Task: estimate the DFT (PBEsol) result for BaAlPO₃F₂ (P6̄2c).
Answer: harmonic mean of the directional hole effective masses 3.239 m_0

Task: estimate the DFT (LDA) result for Ni₃Fe (R3̄m) (+1% biaxial strain in the (11-20) plane).
Answer: magnetic moment 1.02 μB per atom
Measurements on unstrained Fe0.25Ni0.75 (Pm-3m) find a saturation moment per atom of 1.22 μB (single crystal, 300 K, atomically ordered, volume magnetization).